DFT results

r2SCAN meta-GGA gives C(N) (next to 5 Hf and 1 Zr) in hafnium zirconium nitride Hf3ZrN4 (I4/mmm, No. 139) (with 25% carbon) an electronic density of states near the Fermi level (within about 0.4 eV) of 0.251 states/eV per atom. PET-OMat-S (machine-learned potential) gives GeO4Si (C2221, No. 20) an energy relative to the composition-weighted average of SiO2 and GeO2 in their P41212 forms of 14.84 meV atom⁻¹.